Calculated properties

triclinic Np3CmO8 in P-1 was studied in r2SCAN+U, where its number of electrons in occupied 6d states per Np atom equals 1.4, its Np 6d-band center vs. VBM (occupied states) equals -4.56 eV, its number of electrons in occupied 5f states per Np atom equals 3.7, its Np 5f-band center vs. VBM (occupied states) equals -1.56 eV, its Cm 6d electron count per atom (filled states) equals 1.1 and its ε_6d − E_VBM (Cm, occupied states) equals -3.87 eV.

Within r²SCAN, monoclinic Fe4Rh2Ir3 in C2/m is found to have an elastic shear modulus of 117 GPa, a tensile modulus of 302 GPa, a Poisson ratio (ν) of 0.29, a ρ of 13.9 g/cm3, a bulk modulus under hydrostatic loading of 241 GPa and a universal anisotropy factor A_U of 0.89.